| formula | space group | system | functional | remark | result |
|---|---|---|---|---|---|
| Sc2TiGaC | P4/mmm | - | PBEsol+DMFT | - | largest lasting moment of a d shell in the paramagnet 0.192 μB; largest instantaneous moment of a d shell 1.586 μB; mass enhancement of the quasiparticles 1.139 |
| YMn2Zn | R3m | - | PBEsol+DMFT | - | largest lasting moment of a d shell in the paramagnet 0.493 μB; largest instantaneous moment of a d shell 2.117 μB; mass enhancement of the quasiparticles 1.434 |
| TiZnAl | Immm | - | PBEsol+DMFT | - | largest lasting moment of a d shell in the paramagnet 0.142 μB; largest instantaneous moment of a d shell 1.709 μB; mass enhancement of the quasiparticles 1.203 |
| NbSi | Cmcm | - | PBEsol+DMFT | - | largest lasting moment of a d shell in the paramagnet 0.087 μB; largest instantaneous moment of a d shell 1.723 μB; mass enhancement of the quasiparticles 1.093 |
| LaFe2Ge2 | I4/mmm | uniaxial [100] strain of -0.8% | PBEsol+DMFT | - | largest lasting moment of a d shell in the paramagnet 0.463 μB; largest instantaneous moment of a d shell 1.827 μB; mass enhancement of the quasiparticles 1.519 |
| CuGeF6 | P-1 | - | PBEsol+DMFT | - | largest lasting moment of a d shell in the paramagnet 0.972 μB; largest instantaneous moment of a d shell 0.988 μB |
| ScTi2N2 | Immm | - | PBEsol+DMFT | - | largest lasting moment of a d shell in the paramagnet 0.103 μB; largest instantaneous moment of a d shell 1.488 μB; mass enhancement of the quasiparticles 1.146 |
| BaSrFeTaO6 | F-43m | - | PBEsol+DMFT | not the ground state | largest lasting moment of a d shell in the paramagnet 4.697 μB; largest instantaneous moment of a d shell 4.725 μB |
| Ni3Zn3Si | R-3m | - | PBEsol+DMFT | - | largest lasting moment of a d shell in the paramagnet 0.043 μB; largest instantaneous moment of a d shell 0.907 μB; mass enhancement of the quasiparticles 1.157 |
| V2CuS4 | Imm2 | at 10 GPa | PBEsol+DMFT | - | largest lasting moment of a d shell in the paramagnet 0.309 μB; largest instantaneous moment of a d shell 1.821 μB; mass enhancement of the quasiparticles 1.285 |
| MnFeNiGa | F-43m | - | PBEsol+DMFT | - | largest lasting moment of a d shell in the paramagnet 3.157 μB; largest instantaneous moment of a d shell 3.403 μB |
| MoAs2 | C2/m | started as C2/m | PBEsol+DMFT | - | largest lasting moment of a d shell in the paramagnet 0.096 μB; largest instantaneous moment of a d shell 1.747 μB; mass enhancement of the quasiparticles 1.080 |
| C15 NbCo2 | Fd-3m | - | PBEsol+DMFT | - | largest lasting moment of a d shell in the paramagnet 0.250 μB; largest instantaneous moment of a d shell 1.754 μB; mass enhancement of the quasiparticles 1.402 |
| Mn2GaC | P6_3/mmc | at the lattice parameters of Mo2GaC | PBEsol+DMFT | - | largest lasting moment of a d shell in the paramagnet 2.319 μB; largest instantaneous moment of a d shell 2.862 μB |
| TiGeTe | P4/nmm | - | PBEsol+DMFT | - | largest lasting moment of a d shell in the paramagnet 0.095 μB; largest instantaneous moment of a d shell 1.621 μB; mass enhancement of the quasiparticles 1.118 |
| MnCo2In | Fm-3m | - | PBEsol+DMFT | - | largest lasting moment of a d shell in the paramagnet 3.580 μB; largest instantaneous moment of a d shell 3.735 μB |
| TiO | P-62m | - | PBEsol+DMFT | - | largest lasting moment of a d shell in the paramagnet 0.081 μB; largest instantaneous moment of a d shell 1.475 μB; mass enhancement of the quasiparticles 1.216 |
| LaMn2Ge2N | Cmmm | (001)-plane biaxial strain: -1% | PBEsol+DMFT | - | largest lasting moment of a d shell in the paramagnet 2.260 μB; largest instantaneous moment of a d shell 2.771 μB |
| AlVW | P3m1 | - | PBEsol+DMFT | - | largest lasting moment of a d shell in the paramagnet 0.147 μB; largest instantaneous moment of a d shell 1.813 μB; mass enhancement of the quasiparticles 1.182 |
| Cu2OSe | I-42d | - | PBEsol+DMFT | - | largest lasting moment of a d shell in the paramagnet 0.011 μB; largest instantaneous moment of a d shell 0.401 μB; mass enhancement of the quasiparticles 1.007 |
| MgRh2O6 | P-31m | - | PBEsol+DMFT | - | largest lasting moment of a d shell in the paramagnet 0.339 μB; largest instantaneous moment of a d shell 1.497 μB; mass enhancement of the quasiparticles 1.237 |
| Au2PdSn | R3m | - | PBEsol+DMFT | - | largest lasting moment of a d shell in the paramagnet 0.014 μB; largest instantaneous moment of a d shell 0.650 μB; mass enhancement of the quasiparticles 1.010 |
| BaRh2Zn | C2/m | - | PBEsol+DMFT | - | largest lasting moment of a d shell in the paramagnet 0.107 μB; largest instantaneous moment of a d shell 1.099 μB; mass enhancement of the quasiparticles 1.234 |
| Ag2TiInO4 | C2/m | - | PBEsol+DMFT | not the ground state | largest lasting moment of a d shell in the paramagnet 0.804 μB; largest instantaneous moment of a d shell 1.330 μB; mass enhancement of the quasiparticles 4.270 |